{"formula": "tetragonal (P42/nmc) Hf0.5Zr0.5O2 doped with 6.25 at.% Si (cation basis)", "case": "Hf15Zr15Si2O64 SQS supercell, one configuration, matched to the polar phase's (001) plane at -1% biaxial strain, own lowest-energy orientation", "xc": "HSE06 on r2SCAN+rVV10 geometries", "remark": "the same calculation in r2SCAN+rVV10 missed its lab check; the monoclinic phase is strongly distorted; the tetragonal cell is distorted, and is tetragonal only on average", "energy relative to the monoclinic film [meV per formula unit]": 17.2}
{"formula": "aqueous [LaF6(H2O)]³⁻", "case": "capped trigonal prismatic, singlet", "xc": "B3LYP-D4/C-PCM with 12 explicit outer waters", "mean bond length from La to F [Å]": 2.443, "mean bond length from La to water [Å]": 2.751, "number of hydrogen bonds donated to the outer waters": 2, "number of hydrogen bonds accepted from the outer waters": 11}
{"formula": "SrAg2", "sg": "Imma", "case": "r2SCAN structure, axes a < b < c", "xc": "r2SCAN + SOC + Boltzmann transport with a constant mean free path", "remark": "not checked against measurements", "transverse orbital magnetoresistance Δρ/ρ (averaged over three axes, with field times mean free path at 100 T nm) [%]": 2.1, "transverse orbital magnetoresistance Δρ/ρ (averaged over three axes, with field times mean free path at 1000 T nm) [%]": 51, "longitudinal orbital magnetoresistance Δρ/ρ (averaged over three axes, with field times mean free path at 100 T nm) [%]": 1.0, "longitudinal orbital magnetoresistance Δρ/ρ (averaged over three axes, with field times mean free path at 1000 T nm) [%]": 17}
{"formula": "amorphous In-Ga-Zn oxide (In:Ga:Zn = 2:2:1)", "case": "Ga atom (bonded to 4 O at 1.80 to 1.89 Å) (the lower in coupling of 2 such), defect-free, quenched sample 2", "xc": "r2SCAN", "remark": "such values missed their lab check; a learned potential made the glass", "quadrupole coupling C_Q of ⁷¹Ga [MHz]": -24.6, "field-gradient asymmetry η": 0.17}
{"formula": "the gas-phase dissociative electron attachment e⁻ + SiCl3(OtBu) → SiCl3⁻ + OtBu", "xc": "B2GP-PLYP-D3(BJ)//ωB97X-D3(BJ)", "remark": "not checked against measurements", "thermochemical threshold energy at 0 K [eV]": 2.28}
{"formula": "clean Cu(111)", "case": "ordered monolayer of the phosphonic acid C11H26NO3P (R-PO(OH)2 → RPO3H* + ½ H2, R = 11-aminoundecyl)", "xc": "optB88-vdW on rev-vdW-DF2 geometries", "remark": "not checked against measurements; a small difference, which magnifies errors", "reaction energy per added molecule (on going from 3.64 to 4.55 per nm², negative if favourable) [eV]": -3.0, "reaction energy per added molecule (on going from 4.55 to 5.21 per nm², negative if favourable) [eV]": -2.8}
{"formula": "a-InZnO (In:Zn = 1:1)", "case": "Zn atom (bonded to 4 O; 2.60 Å from the defect) at interstitial H (charge +1; as a hydroxyl; nearest metals In at 2.6 Å, Zn at 2.6 Å, In at 2.7 Å, In at 2.9 Å and In at 3.0 Å)", "xc": "LAK on r2SCAN geometries", "remark": "such values missed their lab check; a learned potential made the glass; includes a lasting rearrangement of the glass", "quadrupole coupling C_Q of ⁶⁷Zn [MHz]": -22.9}
{"formula": "Si(110), with one H on each top Si atom, after replacing 9.6 H per nm² by Cl", "case": "removal of one surface atom as SiCl(g), 1.25 nm² cell", "xc": "r2SCAN+rVV10", "remark": "not checked against measurements; an upper bound", "removal energy (at the easiest site found, with any ligands taken from the surface) [eV]": 4.86}
{"formula": "layered hexagonal (held flat) Al0.75Sc0.25N with Y on 8.33% of the cation sites", "case": "stress-free, one quasi-random Al32Sc12Y4N48 cell", "xc": "PBEsol", "remark": "not checked against measurements", "energy relative to the wurtzite phase [meV per formula unit]": 84.7}
{"formula": "aqueous cleavage of the Si-O bond of Si(OH)2-O in the ring Si(OH)2O(SiH2O)2 (a cluster model of strained SiO2) by F⁻", "case": "explicit solvation by 3 further H2O, 1 mol dm⁻³ etchant, by an associative mechanism", "xc": "PBE0-D3(BJ)/SMD//B3LYP-D4", "remark": "this method missed its lab check", "Gibbs energy barrier at 25 °C (largest rise from the reactants or any minimum reached first) [kJ/mol]": 46.2, "log10 of the Eyring rate per bond in s⁻¹ (25 °C, 1 mol/L of etchant)": 4.7}
{"formula": "polar Pca2₁ Hf0.5Zr0.5O2 with anion-site N at 3.12% and charge-compensating O vacancies at 1.56% of the O sites", "case": "zero external stress, one special quasi-random Hf16Zr16O61N2 cell, domain-wall-free switching with interchange of the spacer and polar layers", "xc": "r2SCAN+rVV10", "volume per cation site (at the transition state) [Å³]": 33.70, "calculated band gap (at the transition state) [eV]": 3.52}
{"formula": "HfI4 on O-terminated TiN(111), with a full O layer occupying the next N layer's sites", "case": "undissociated, 1.08 molecules/nm²", "xc": "r2SCAN+rVV10", "remark": "an idealized termination; at best metastable, as a reacted form is lower in r2SCAN+rVV10; a bond of the surface opens", "deformation energy of the surface [eV]": 2.85, "deformation energy of the adsorbate [eV]": 2.99, "interaction energy of the deformed adsorbate and surface [eV]": -6.45, "nonlocal dispersion term of the adsorption energy [eV]": -0.75, "zero-point energy change on adsorption [eV]": 0.02, "highest harmonic wavenumber of the adsorbate [cm-1]": 191}
{"formula": "bare (-111) surface of monoclinic HfO2", "case": "N atom (in C2H6N; bonded to 2 C, and to Hf of the surface) of reacted SiMe2(NMe2)2 (split into C4H12NSi (on Hf and O) and C2H6N (on Hf)), coverage = 0.76/nm2", "xc": "HSE06 ΔSCF on r2SCAN+rVV10 geometries", "remark": "not checked against measurements; other products may be lower", "core-level N 1s binding-energy shift (relative to N bonded to 2 C and Si in gaseous SiMe2(NMe2)2) [eV]": -1.29}
{"formula": "0.25 ML O(hcp)/Ru(0001)-(2×2)", "case": "surface Ru atom (bonded to O and 9 Ru, and to Ru of the adsorbate; 1.1 Å below the adsorbate-free surface's top heavy atom; one of 3 alike) beside the adsorbed product of the step Ru(EtCp)2 → Ru(EtCp)* + EtCp*, coverage = 0.99/nm2", "xc": "RPBE ΔSCF on r2SCAN+rVV10 geometries", "remark": "its lab check passed, but had no case like this; the product may have lower forms", "core-level Ru 3d5/2 binding energy (from the Fermi level, calibrated to one measured line) [eV]": 280.15, "core-level Ru 3d5/2 binding-energy shift (relative to the substrate's own line) [eV]": 0.15}
{"formula": "rhodium (111) surface, bare before adsorption, with 5.4 × 10¹⁴ H atoms/cm² adsorbed", "case": "reaction H(g) → H(surface), 0.75 nm² slab cell", "xc": "RPBE//r2SCAN+rVV10", "remark": "r2SCAN+rVV10 missed its lab check; its electronic state is in doubt; r2SCAN+rVV10's magnetism here may be an artefact", "mean reaction energy (from zero up to this coverage) [eV]": -2.65}
{"formula": "coherent epitaxial Ni film on Pt(111)", "xc": "r2SCAN+rVV10", "remark": "this method missed its lab check on wetting; the slab's magnetism may be an artefact", "energy per atom to add monolayer 1 from the unstrained bulk metal (negative if it wets) [eV]": 0.24, "energy per atom to add monolayer 2 from the unstrained bulk metal [eV]": 0.15, "energy per atom to add monolayer 3 from the unstrained bulk metal [eV]": 0.39, "change in surface energy from the first monolayer, against the bulk metal [J/m²]": 0.57, "binding energy per atom of the first monolayer against free atoms (positive if bound) [eV]": 4.61, "energy per atom to bury the first monolayer under the substrate's top layer [eV]": -0.82}
{"formula": "Ti", "sg": "P63/mmc", "case": "randomly placed interstitial H atoms, 6.2 per 100 lattice sites", "xc": "PBEsol", "shortest distance from H to the nearest H [Å]": 2.30, "shortest distance from H to the nearest Ti [Å]": 2.01, "shortest distance from Ti to the nearest Ti [Å]": 2.77}
{"formula": "Ge2Hf3", "sg": "No. 127", "case": "r2SCAN-relaxed structure", "xc": "PBEsol + Boltzmann transport with a constant mean free path", "remark": "the same calculation in r2SCAN missed its lab check; a component's sign depends on the scattering that is assumed", "ordinary weak-field Hall coefficient at 295 K (negative if electron-like) (field along a) [×10⁻¹⁰ m³/C]": 1.98, "ordinary weak-field Hall coefficient at 295 K (negative if electron-like) (field along c) [×10⁻¹⁰ m³/C]": 2.26, "ordinary weak-field Hall coefficient at 295 K (negative if electron-like) (averaged over directions) [×10⁻¹⁰ m³/C]": 2.08}
{"formula": "interstitial O in non-crystalline In-Ga oxide of metal ratio In:Ga = 1:5", "case": "site average, EF at the conduction-band edge, referenced to ½O2", "xc": "HSE06", "remark": "a learned potential made the glass; not checked against measurements, and a related check on crystals missed", "formation energy (charge 0) [eV]": 1.06, "formation energy (charge -2) [eV]": -1.65}
{"formula": "α-cristobalite SiO2(101) surface with 4.9 single silanol groups/nm²", "case": "reaction O-SiH3* + H → O-SiH2* + H2 (hydrogen abstraction by a radical; following O-H* + SiH3(NiPr2) → O-SiH3* + HNiPr2; the grafted Si is bonded to one O of the surface), A_cell = 1.63 nm²", "xc": "r2SCAN+rVV10", "H-H distance at the transition state (a bond that the reaction forms) [Å]": 1.93, "Si-H distance at the transition state (a bond that the reaction breaks) [Å]": 1.49}
{"formula": "zinc-blende SZn", "case": "Sn-on-Zn substitution (Sn_Zn), total spin moment of 0 μB in the +2 charge state and 1 μB in the +1 charge state", "xc": "r2SCAN + one-dimensional multiphonon theory with HSE06 coupling", "remark": "from an extrapolated curve; other routes probably dominate; such values missed their lab check badly, and real capture can be far faster", "direct multiphonon capture cross-section at 300 K (electron capture at charge +2) [cm²]": 4.9e-17}
{"formula": "CH2CN(ads) → CHCN(ads) + H(ads) on Si-terminated CoSi2(111)", "xc": "RPBE//rev-vdW-DF2", "remark": "not checked against measurements", "reaction energy (each species adsorbed separately) [eV]": 0.15}
{"formula": "LaSi2", "sg": "No. 141", "case": "migration of a lattice La atom into a neighboring V_La site, jump vector (0, -0.5, 0.25) in fractional coordinates, jump length 4.07 Å", "xc": "LAK + a wind-force scattering model", "remark": "the same calculation in r2SCAN missed its lab check; its sign is often wrong in transition metals", "electron-wind coefficient K, the wind's effective charge times the resistivity (negative if pushed along the electron flow) (current along the jump) [μΩ cm]": -115}
{"formula": "[Cu(H2O)6]3+ in water", "case": "octahedral, S = 1", "xc": "ωB97M-V/SMD//B3LYP-D4 with no outer waters", "intrinsic atomic orbital charge on Cu [e]": 1.80, "mean intrinsic atomic orbital charge per water ligand [e]": 0.20, "intrinsic atomic orbital charge on the most positive H [e]": 0.460, "spin population on Cu": 1.12}